DFT results

(001) ZrNbSb surface [I4/mmm, tetragonal], d_slab = 7.4 Å
functional: mBEEF
remark: doubtful: it includes the strain energy of another functional's geometry
surface energy σ: 0.93 J m-2

(110) EuCrO4 surface [I4_1/amd, tetragonal], d_slab = 10.3 Å
functional: MACE-MPA-0 (machine-learned potential)
surface energy σ: 0.63 J m-2